First-principles data

Crystal, Space group, Case, Functional, Remark, Result
In-Ga-O in the amorphous phase (In:Ga at. ratio 1:1), -, "O atom (bonded to 2 In and 1 Ga; 3.88 Å from the defect) at interstitial H (charge -1; as a hydroxyl; nearest metals Ga at 2.3 Å, In at 2.5 Å, In at 2.8 Å, In at 3.1 Å and In at 3.4 Å)", HSE06 on r2SCAN geometries, "such values missed their lab check; a learned potential made the glass; metals trap two of the electrons, and in HSE06 such forms are almost never as stable as charge +1; includes a lasting rearrangement of the glass", quadrupole coupling C_Q of ¹⁷O 4.82 MHz
tetragonal Ta₅GeB₂, "I4/mcm, no. 140", relaxed using the r2SCAN functional, PBEsol + Boltzmann transport with a constant mean free path, the same calculation in r2SCAN missed its lab check, apparent carrier density from the size of the mean Hall coefficient at 295 K 1.38 ×10²² cm⁻³; Hall mobility at 295 K per nm of mean free path 2.35 cm²/(V s)
gas-phase dissociative electron attachment e⁻ + TaMe3 → TaMe2⁻ + CH3, -, -, CCSD(T)//ωB97X-D3(BJ), not checked against measurements; a ground state's spin is unsure, thermochemical threshold energy at 0 K 2.47 eV
amorphous HfO2 with 6.7 OH per nm², -, "recoil ejection of OH from the surface, 6.675 eV center-of-mass recoil of OH along the outward normal, with its O atom 0.54 Å below the highest atom and 1 O-Hf bond to the substrate, cell area 1.19 nm², T = 0 K, one trajectory", r2SCAN molecular dynamics, a learned potential made the glass, gain in potential energy (at 6.35 fs) 1.02 eV; gain in potential energy (at 13.46 fs) 2.37 eV; gain in potential energy (at 20.19 fs) 3.23 eV; gain in potential energy (at 29.11 fs) 4.05 eV; gain in potential energy (at 39.61 fs) 4.69 eV; gain in potential energy (at 51.61 fs) 5.07 eV
HCl adsorbed on Ni/Si-terminated NiSi(010) (axes b < a < c), -, -, optB88-vdW//rev-vdW-DF2, the same calculation in rev-vdW-DF2 missed its lab check on binding energies, harmonic free energy of adsorption at 10 Pa (200 °C) 0.69 eV; harmonic free energy of adsorption at 10 Pa (300 °C) 0.88 eV; harmonic free energy of adsorption at 10 Pa (400 °C) 1.07 eV
CCHCHCHC* → CCHCHCC* + H* on Cu(111), -, -, harmonic transition-state theory on r2SCAN+rVV10//rev-vdW-DF2, the same calculation in rev-vdW-DF2 missed its lab check on barriers; a much lower path may exist, "log10 of the forward rate constant in s⁻¹ (200 °C) -2.7; log10 of the forward rate constant in s⁻¹ (300 °C) 0.1; log10 of the forward rate constant in s⁻¹ (400 °C) 2.2; log10 of the backward rate constant in s⁻¹ (300 °C, per site at unit coverages) 2.9"
a stack of SiO2 on Si(001), -, interface 2, HISS, one small model of the interface; the same calculation in HSE06 missed its lab check, valence band offset (VBM of Si less that of amorphous SiO2) 4.38 eV; conduction band offset (CBM of amorphous SiO2 less that of Si) 2.76 eV
amorphous InGaZnO₄ with a low mass density of 5.53 g cm⁻³, -, metal atom (of those within 4 Å) whose 1s level changes most at interstitial H (charge +1), HSE06 ΔSCF on r2SCAN geometries, "not checked against measurements; a learned potential made the glass; without the cell's charged background, about 0.2 eV higher per unit of positive charge; some sites include a lasting rearrangement of the glass", "core-level In 3d binding-energy shift (relative to its element's mean in the defect-free film, mean over the 7 sites where it's bonded to 5 O) 0.41 eV; core-level In 3d binding-energy shift (relative to its element's mean in the defect-free film, mean over the 4 sites where it's bonded to 6 O) -0.05 eV"